Computed values

MgCoO2 (space group P4/m) was studied in r2SCAN+U, where its magnetic moment equals 0.0 μB/atom.

Within r2SCAN+rVV10, Bi3SbS6 (space group Pc) is found to have a calculated E$_g$ (direct) of 1.52 eV.